DFT results

Q: What does HSE give for Lu on Hf's site next to Ta on Hf's site in monoclinic HfO2 (space group P21/c) (charge +1, spin 1/2, about C1 symmetry, nucleus: O with 3 Hf at 2.03 to 2.16 Å, 2.74 Å from the atom with the most spin)?
A: The isotropic hyperfine parameter a for ¹⁷O is -10.3 MHz, the electron–nuclear dipolar coupling constant T for ¹⁷O (A∥ = A_iso + 2T) is -10.7 MHz, the ¹⁷O quadrupolar coupling constant CQ is -1.34 MHz, the quadrupole asymmetry parameter is 0.77, the net spin within the atom's Voronoi cell is 0.061 electrons and the net s-electron spin within the atom's projector augmented-wave sphere is 0.002 electrons.

Q: What does DD-PBE0 on HSE06 geometries give for Sr on Hf's site next to a vacancy of O in HfZrO4 (space group Pc) (polar orthorhombic phase, Hf and Zr in alternate (001) planes, charge +1, spin 1/2, on the O site with 2 Hf and 1 Zr at a mean 2.11 Å, about C1 symmetry, nucleus: O with 2 Zr at 2.07 to 2.09 Å, 1 O at 2.20 Å, 1 Sr at 2.65 Å and 1 Hf at 2.83 Å, with the most spin) (remark: this charge is never the stable one)?
A: The isotropic hyperfine parameter a for ¹⁷O is -47.7 MHz, the electron–nuclear dipolar coupling constant T for ¹⁷O (A∥ = A_iso + 2T) is -75.9 MHz, the ¹⁷O quadrupolar coupling constant CQ is -8.14 MHz and the net spin within the atom's Voronoi cell is 0.480 electrons.

Q: What does DD-PBE0 on HSE06 geometries give for a Cl-for-O substitution next to a Ga-for-Zr substitution in baddeleyite (ZrO₂) (charge +1, spin 1/2, on the O site with 3 Zr at a mean 2.09 Å, about C1 symmetry, nucleus: O with 1 Ga at 2.07 Å and 3 Zr at 2.26 to 2.30 Å, 2.63 Å from the atom with the most spin) (remark: this charge is never the stable one)?
A: The isotropic hyperfine parameter a for ¹⁷O is -1.37 MHz, the electron–nuclear dipolar coupling constant T for ¹⁷O (A∥ = A_iso + 2T) is -3.83 MHz, the ¹⁷O quadrupolar coupling constant CQ is -2.42 MHz and the net spin within the atom's Voronoi cell is 0.020 electrons.

Q: What does r2SCAN on HSE06 geometries give for Ta on Al's site in alpha-Al2O3 (space group R-3c) (charge -1, spin 3/2, about C3 symmetry, nucleus: O with 3 Al at 1.79 to 1.92 Å and 1 Ta at 2.11 Å, 2.11 Å from the atom with the most spin, mean of 3 alike) (remark: in a test radical the isotropic part was over 25% off the all-electron value)?
A: The isotropic hyperfine parameter a for ¹⁷O is -3.26 MHz and the electron–nuclear dipolar coupling constant T for ¹⁷O (A∥ = A_iso + 2T) is 1.90 MHz.